DFT results

IrGe (space group Pnma) was studied in LAK (remark: doubtful), where its refractive index n (λ = 589 nm) equals 3.570.
Within TPSS, orthorhombic GaLaTe2 (space group Pmn2_1, No. 31) (remark: doubtful) is found to have a refractive index n (λ = 589 nm) of 5.135.